{"formula": "rhombohedral TlAcSe2O6", "sg": "No. 148", "xc": "DFT (r2SCAN)", "m_e* (DOS) [mₑ]": 2.3, "N_c at 300 K [per cm³]": 8.7e+19, "gap to the next-higher conduction band [eV]": 0.40, "effective mass of holes [mₑ]": 1.8, "effective hole mass for density of states calculations [mₑ]": 1.8, "hole effective density of states (Nv) at 300 K [per cm³]": 5.8e+19}
{"formula": "C10H12ClNO3", "sg": "P21", "xc": "r²SCAN+rVV10", "m_e* (DOS) [mₑ]": 4.8, "N_c at 300 K [per cm³]": 2.6e+20, "gap to the next-higher conduction band [eV]": 0.19, "effective mass of holes [mₑ]": 20, "effective hole mass for density of states calculations [mₑ]": 15, "hole effective density of states (Nv) at 300 K [per cm³]": 1.5e+21}
{"formula": "triclinic Zr3PtSr4O12", "sg": "No. 2", "xc": "DFT (r2SCAN)", "m_e* (DOS) [mₑ]": 1.2, "N_c at 300 K [per cm³]": 3.4e+19, "gap to the next-higher conduction band [eV]": 0.18, "effective mass of holes [mₑ]": 2.4, "effective hole mass for density of states calculations [mₑ]": 3.9, "hole effective density of states (Nv) at 300 K [per cm³]": 2e+20}
{"formula": "Cs2AgAuBr2Cl4", "sg": "I4/mmm", "xc": "r²SCAN+rVV10", "m_e* (DOS) [mₑ]": 2.5, "N_c at 300 K [per cm³]": 9.8e+19, "gap to the next-higher conduction band [eV]": 3.18, "effective mass of holes [mₑ]": 0.48, "effective hole mass for density of states calculations [mₑ]": 1.3, "hole effective density of states (Nv) at 300 K [per cm³]": 3.8e+19}